DFT results

When ZnRu₆Nb₅ (space group Cmmm) is calculated with r2SCAN, the field gradient Vzz (Zn) is 0.27 ×10²¹ V/m², the field gradient's asymmetry (Zn) is 0.64, the quadrupole coupling size (Zn) is 0.800 MHz and the highest NQR line (Zn) is 0.225 MHz.